AM05 predicts that the (110) monoclinic La₂Fe₂P₂N surface (C2/m) (3.5-Å-thick slab) has a WF of 2.21 eV. DFT-PBEsol predicts that a neutral manganese antisite on the silver site (Mn_Ag) (4-fold site) in triclinic silver manganese chloride Ag₂MnCl₅ (P1) (32-site supercell, all Δμ = 0 relative to the elemental phases) has an energy of formation of -1.02 eV. EAM (force field) gives trigonal intermetallic CoAu₃Al₆ (P3m1) a mean atomic volume of 18.2 Å^3/atom. HSE12s predicts that the (10-10) hexagonal scandium platinum zinc silicide Sc₃PtZn₃Si₂ surface (P-62m) (16.9-Å-thick slab) has a computed E_gap of 0.00 eV.